Simulation summary

* clean β-Si₃N₄(0001) surface, Cl atom (bonded to Hf, and to Si of the surface; one of 3 alike) of intact adsorbed HfCl4, θ = 0.67 nm⁻²: PBEsol ΔSCF on r2SCAN+rVV10 geometries (remark: not checked against measurements; the surface is metastable, as it has a lower form; partly dissociated, with a bond stretched by over 18%) Cl 2p3/2 binding energy shift relative to Cl bonded to Hf in gas-phase HfCl₄ -0.80 eV